{"formula": "ReS3SeW", "sg": "P3m1", "xc": "optB88-vdW", "average DOS within approximately ±0.2 eV of the Fermi level [states/eV per atom]": 0.485, "spin polarisation near the Fermi level [%]": 15.05, "maximum local spin moment [μ_B]": 0.455}
{"formula": "CGe3", "sg": "P2/m", "case": "ε_biax = +1.2% in the (001) plane", "xc": "GGA-PBE", "average DOS within approximately ±0.2 eV of the Fermi level [states/eV per atom]": 0.166, "energy relative to the unstrained structure [meV atom⁻¹]": 2.320, "mean in-plane stress σ∥ (positive = tensile) [GPa]": 1.731}
{"formula": "N5Sc4Y", "sg": "I4/mmm", "case": "+1% [001] uniaxial strain", "xc": "GGA-PBEsol", "average DOS within approximately ±0.2 eV of the Fermi level [states/eV per atom]": 0.029, "energy relative to the unstrained structure [meV atom⁻¹]": 1.229, "uniaxial tensile stress (negative in compression) [GPa]": 3.426}
{"formula": "rock-salt ZrN", "sg": "Fm-3m", "case": "+1.5% uniaxial strain along [001]", "xc": "r²SCAN", "average DOS within approximately ±0.2 eV of the Fermi level [states/eV per atom]": 0.322, "average Fermi velocity [10⁵ m/s]": 10.42}
{"formula": "BaTe3Ti", "sg": "P63/mmc", "case": "(0001) plane strained biaxially by +2%, remaining dimensions unchanged", "xc": "GGA-PBE", "average DOS within approximately ±0.2 eV of the Fermi level [states/eV per atom]": 0.445, "energy relative to the unstrained structure [meV atom⁻¹]": 5.663, "mean in-plane stress σ∥ (positive = tensile) [GPa]": 1.359}
{"formula": "CSi3", "sg": "P-4m2", "xc": "GFN1-xTB (tight binding)", "average DOS within approximately ±0.2 eV of the Fermi level [states/eV per atom]": 0.102}
{"formula": "SiSn7", "sg": "Cm", "xc": "r²SCAN+D3(BJ)", "average DOS within approximately ±0.2 eV of the Fermi level [states/eV per atom]": 0.042}
{"formula": "FeLaSi", "sg": "P4/nmm", "case": "under 5 GPa pressure", "xc": "GGA-PBE", "average DOS within approximately ±0.2 eV of the Fermi level [states/eV per atom]": 0.850}
{"formula": "NbS4W", "sg": "P-6m2", "case": "applied [1-100]–[11-20] shear of +3.38%", "xc": "LDA", "average DOS within approximately ±0.2 eV of the Fermi level [states/eV per atom]": 0.423}
{"formula": "CuO4Sn3", "sg": "P4mm", "case": "under 6 GPa pressure", "xc": "r²SCAN", "average DOS within approximately ±0.2 eV of the Fermi level [states/eV per atom]": 0.200}
{"formula": "S2Se2SnW", "sg": "P3m1", "xc": "LDA", "average DOS within approximately ±0.2 eV of the Fermi level [states/eV per atom]": 0.271}
{"formula": "MoN3TiV", "sg": "P3m1", "case": "under 3 GPa pressure", "xc": "r²SCAN", "average DOS within approximately ±0.2 eV of the Fermi level [states/eV per atom]": 0.492}
{"formula": "fluorite-type NiSi2", "case": "under 1.5 GPa pressure", "xc": "GGA-PBE", "average DOS within approximately ±0.2 eV of the Fermi level [states/eV per atom]": 0.296, "average Fermi velocity [10⁵ m/s]": 6.857}
{"formula": "Hf3Si4Zr", "sg": "Pm", "xc": "GGA-PBEsol", "average DOS within approximately ±0.2 eV of the Fermi level [states/eV per atom]": 0.233}
{"formula": "CoFe2Ni", "sg": "P4/mmm", "xc": "LDA", "average DOS within approximately ±0.2 eV of the Fermi level [states/eV per atom]": 1.249, "spin polarisation near the Fermi level [%]": -73.33, "maximum local spin moment [μ_B]": 2.584}
{"formula": "CoCu", "sg": "P2/m", "xc": "LDA", "average DOS within approximately ±0.2 eV of the Fermi level [states/eV per atom]": 0.950, "spin polarisation near the Fermi level [%]": -60.15, "maximum local spin moment [μ_B]": 1.478}
{"formula": "CN3Zr4", "sg": "Cmmm", "case": "+1% [001] uniaxial strain", "xc": "GGA-PBEsol", "average DOS within approximately ±0.2 eV of the Fermi level [states/eV per atom]": 0.292}
{"formula": "NbW2Mo3", "sg": "C2/m", "case": "+1.6% biaxial strain in the (001) plane, other dimensions held", "xc": "GGA-PBEsol", "average DOS within approximately ±0.2 eV of the Fermi level [states/eV per atom]": 0.488}
{"formula": "AsGa3N2", "sg": "P3m1", "case": "(0001) plane strained biaxially by +1%, remaining dimensions unchanged", "xc": "r²SCAN", "average DOS within approximately ±0.2 eV of the Fermi level [states/eV per atom]": 0.084, "energy relative to the unstrained structure [meV atom⁻¹]": 2.597, "mean in-plane stress σ∥ (positive = tensile) [GPa]": 2.824}
{"formula": "CaHf2MgP4", "sg": "P4/mmm", "case": "applied [110]–[001] shear of +4.5%", "xc": "r²SCAN", "average DOS within approximately ±0.2 eV of the Fermi level [states/eV per atom]": 0.193, "energy relative to the unstrained structure [meV atom⁻¹]": 6.322, "shear stress τ [GPa]": 2.351}
{"formula": "InSnTe2", "sg": "P4/mmm", "case": "ε_biax = +1% in the (001) plane", "xc": "WC", "average DOS within approximately ±0.2 eV of the Fermi level [states/eV per atom]": 0.428, "average Fermi velocity [10⁵ m/s]": 5.905}
{"formula": "Ag2AuSn", "sg": "Amm2", "xc": "PW91", "average DOS within approximately ±0.2 eV of the Fermi level [states/eV per atom]": 0.285}
{"formula": "RuSe2", "sg": "P42/mnm", "xc": "LDA (VWN)", "average DOS within approximately ±0.2 eV of the Fermi level [states/eV per atom]": 0.458}
{"formula": "B4ScTa", "sg": "Pmmm", "case": "constrained to the ScVB4 lattice", "xc": "GGA-PBE", "average DOS within approximately ±0.2 eV of the Fermi level [states/eV per atom]": 0.107}